Simulation summary

When the Sr-Ti pair (SrHf–TiHf) in monoclinic hafnium(IV) oxide (in its lowest form at each charge) is calculated with r²SCAN (remark: the pair may not be bound; the supercell may bias an open shell's anisotropy; not checked against measurements), the minimum eigenvalue of the elastic dipole tensor P(q = -3), electron chemical potential at the VBM (positive for a defect that expands the host) is 12.4 eV, the intermediate principal value of the elastic dipole tensor (positive = expansive) for charge state -3, Fermi level at the VBM is 14.6 eV and the largest principal value of the elastic dipole tensor in charge state -3 with the Fermi level at the VBM (positive for lattice expansion) is 31.7 eV.